[r2SCAN meta-GGA] TaRe (space group Pm3̄m, no. 221): volume per atom = 16.2 Å³ per atom
[r2SCAN meta-GGA] ZrTiMn₂Ge₂ (space group Amm2, no. 38): volume per atom = 16.3 Å³ per atom